Simulation summary

- amorphous Ga0.9La0.1O1.09N0.27 on top of 4H-SiC: dielectric-dependent PBE0 (remark: a learned potential made the glass) calculated insulator band gap 4.017 eV
- amorphous Si0.9Al0.1O1.42N0.35 on Si3Ge: dielectric-dependent PBE0 (remark: a learned potential made the glass; this method failed its lab check) calculated insulator band gap 7.212 eV
- amorphous Al0.8Si0.2O0.64N0.64 on top of InGaAs2: dielectric-dependent PBE0 (remark: a learned potential made the glass; this method failed its lab check) calculated insulator band gap 5.115 eV
- amorphous In0.8Nb0.2O1.7 on 4H-SiC: dielectric-dependent PBE0 (remark: a learned potential made the glass) calculated insulator band gap 3.501 eV
- amorphous AlPO4 on InGaAs2: dielectric-dependent PBE0 (remark: a learned potential made the glass; this method failed its lab check) calculated insulator band gap 9.065 eV
- amorphous Ti0.6Si0.4O1.71N0.19 on top of 4H-SiC: dielectric-dependent PBE0 (remark: a learned potential made the glass) calculated insulator band gap 5.242 eV
- amorphous AlO1.29N0.14 on top of 1L-MoTe2: dielectric-dependent PBE0 (remark: a learned potential made the glass; this method failed its lab check) calculated insulator band gap 6.480 eV
- amorphous Si0.5Ti0.5O1.22N0.52 on top of InGaP2: dielectric-dependent PBE0 (remark: a learned potential made the glass; this method failed its lab check) calculated insulator band gap 4.572 eV
- amorphous Ta0.9Be0.1O2.35 on monolayer MoS2: dielectric-dependent PBE0 (remark: a learned potential made the glass; this method failed its lab check) calculated insulator band gap 5.465 eV
- amorphous Hf0.8Ga0.2O1.9 on top of 4H-SiC: dielectric-dependent PBE0 (remark: a learned potential made the glass) calculated insulator band gap 5.719 eV
- amorphous Si0.8Be0.2O1.8 on top of Si: dielectric-dependent PBE0 (remark: a learned potential made the glass; this method failed its lab check) calculated insulator band gap 9.292 eV
- amorphous CaMgO2 on top of 1L-MoS2: dielectric-dependent PBE0 (remark: a learned potential made the glass; this method failed its lab check) calculated insulator band gap 5.274 eV
- amorphous Zr0.8Ga0.2O1.9 on top of GaN: dielectric-dependent PBE0 (remark: a learned potential made the glass) calculated insulator band gap 5.533 eV
- amorphous Si0.6Ga0.4O1.8 on top of 4H-SiC: dielectric-dependent PBE0 (remark: a learned potential made the glass) calculated insulator band gap 7.314 eV
- amorphous Si1O0.44N1.04 on Ga2AsP: dielectric-dependent PBE0 (remark: a learned potential made the glass; this method failed its lab check) calculated insulator band gap 5.788 eV
- amorphous Hf0.6Al0.4O1.8 on top of InP: dielectric-dependent PBE0 (remark: a learned potential made the glass; this method failed its lab check) calculated insulator band gap 6.582 eV
- amorphous Tm0.9Nb0.1O1.6 on Ge: dielectric-dependent PBE0 (remark: a learned potential made the glass; this method failed its lab check; 4f levels left out) calculated insulator band gap 5.630 eV
- amorphous Ta0.7Si0.3O2.35 on GaN: dielectric-dependent PBE0 (remark: a learned potential made the glass) calculated insulator band gap 6.186 eV
- amorphous Ta0.8Ca0.2O1.6N0.4 on GaN: dielectric-dependent PBE0 (remark: a learned potential made the glass) calculated insulator band gap 4.417 eV
- amorphous Mg1O0.61N0.26 on Si3Ge: dielectric-dependent PBE0 (remark: a learned potential made the glass; this method failed its lab check) calculated insulator band gap 3.254 eV
- amorphous Al0.8Sn0.2O1.6 on top of 4H-SiC: dielectric-dependent PBE0 (remark: a learned potential made the glass) calculated insulator band gap 5.485 eV
- amorphous Si0.9Sn0.1O2 on GaN: dielectric-dependent PBE0 (remark: a learned potential made the glass) calculated insulator band gap 9.520 eV
- amorphous Nb0.8Ge0.2O2.4 on top of 4H-SiC: dielectric-dependent PBE0 (remark: a learned potential made the glass) calculated insulator band gap 5.626 eV
- amorphous GexSi1−xO2 (x = 0.6) on top of GaN: dielectric-dependent PBE0 (remark: a learned potential made the glass) calculated insulator band gap 7.802 eV